According to DD-r2SCAN, a nitrogen substitutional on carbon neighboring the carbon vacancy in 4H-SiC (lowest-energy configuration for each charge state) (remark: its two charges lie on unlike sites or axes; not checked against measurements) has a (1+/0) charge transition level above the VBM of 1.85 eV, a pressure coefficient of the (+1/0) transition level relative to the valence band maximum of 13 meV/GPa and a linear pressure coefficient of E_CBM − ε(+1/0) of -10 meV/GPa.